DFT results

With optB88-vdW, we obtain for neutral antisite niobium on the molybdenum sublattice (site 4 of 4) in Mo15Nb (space group Pm-3m, No. 221) (32-atom cell, Nb-rich) (remark: doubtful: it includes the strain energy of another functional's geometry) a formation energy of -0.29 eV.

Calculations on a neutral vacancy on the silver sublattice in AgBiTe2 (space group R-3m, No. 166) (28-atom cell, from the pure elements) with DFT (PBEsol) yield a formation energy of 0.13 eV.

Calculations on neutral antisite zinc on the titanium sublattice in CuMgPt2Ti2Zn2 (space group P-4m2, No. 115) (32-atom cell, from the pure elements) with r2SCAN meta-GGA yield a formation energy of 0.95 eV.

Calculations on neutral antisite titanium on the aluminum sublattice in gamma-AlTi (32-atom cell, Al-rich) with LAK (remark: doubtful: it includes the strain energy of another functional's geometry) yield a formation energy of 2.26 eV.

With HSE06 hybrid DFT, we obtain for a neutral vacancy on the gold sublattice in AuKPRb (space group Amm2, No. 38) (32-atom cell, from the pure elements) (remark: doubtful: it includes the strain energy of another functional's geometry) a formation energy of 2.08 eV.

With DFT (PBEsol), we obtain for neutral antisite molybdenum on the aluminum sublattice (next to 6 Al, 2 Cu, 2 Mo and 2 W) in Al10Cu2Mo3W (space group Cmmm, No. 65) (32-atom cell, from the pure elements) a formation energy of 2.03 eV.

Calculations on neutral antisite gold on the yttrium sublattice in AlAu6Y (space group C2/m, No. 12) (32-atom cell, from the pure elements) with DFT (PBEsol) yield a formation energy of 3.03 eV.

With r2SCAN meta-GGA, we obtain for a neutral Zn vacancy (site 2 of 4) in ZnSe (space group R3m) (32-atom cell, Se-rich) a formation energy of 1.96 eV.